the alpha-AgGaO₂(01-12) surface was studied in r²SCAN+rVV10, where its ionization energy (IE) calculated with a semilocal XC functional equals 5.75 eV and its electron affinity (semilocal DFT) equals 4.66 eV.